Calculated properties

Cd₇S₃Se₂Te₂ (space group Imm2, #44), antimony incorporated on the tellurium sublattice (Sb_{Te}), 1-in-4 replacement by r²SCAN+D3(BJ)-ATM (remark: doubtful: it includes the strain energy of another functional's geometry) => substitution energy 1.72 eV
intermetallic Pd₉Sn₂Bi (space group P4/mmm, #123), zinc incorporated on the tin sublattice (Zn_{Sn}), 1-in-4 replacement by HSE06 hybrid DFT => substitution energy 0.55 eV
Ge3SiC (space group Cm), P substituting for C (next to 3 Ge and 1 Si), 1 in 6 by TM (remark: doubtful: it includes the strain energy of another functional's geometry) => substitution energy -1.21 eV
intermetallic Sc₂HfIn (space group P4/mmm, #123), zirconium incorporated on the scandium sublattice (Zr_{Sc}), 1-in-16 replacement by DFT (PBEsol) => substitution energy 0.22 eV
β-CaB₂H₈ (space group P4₂/m, #84), magnesium incorporated on the calcium sublattice (Mg_{Ca}), 1-in-4 replacement by DFT-LDA (remark: doubtful: it includes the strain energy of another functional's geometry) => substitution energy 2.00 eV
Ti₂HfCN₂ (space group P-3m1, #164), phosphorus incorporated on the nitrogen sublattice (P_{N}) (site 3 of 3), 1-in-16 replacement by HSE06 hybrid DFT => substitution energy 4.20 eV
SrPO₃F (space group P2₁/c, #14), hydrogen incorporated on the fluorine sublattice (H_{F}), 1-in-4 replacement by r²SCAN+D4 => substitution energy 3.85 eV
Yb₃Si₅ (ytterbium silicide) (space group P31m, #157), indium incorporated on the silicon sublattice (In_{Si}) (3-fold site), 1-in-15 replacement by mBEEF (remark: doubtful: it includes the strain energy of another functional's geometry) => substitution energy 0.96 eV
TlBiSSe (space group R3m, #160), cadmium incorporated on the thallium sublattice (Cd_{Tl}), 1-in-7 replacement by DFT (PBEsol) => substitution energy 0.77 eV
Ge₃Si₁₁C₂ (space group P1, #1), nitrogen incorporated on the carbon sublattice (N_{C}) (next to 4 Si), 1-in-4 replacement by HSE06 hybrid DFT => substitution energy -0.83 eV
Sr2AgGa (space group P21/m), Ba substituting for Sr (next to 4 Ag and 3 Ga), 1 in 16 by r²SCAN+SOC (remark: doubtful: it includes the strain energy of another functional's geometry) => substitution energy 0.05 eV
NbWCo4 (space group P-3m1), Ti substituting for Nb, 1 in 6 by r2SCAN meta-GGA => substitution energy -0.31 eV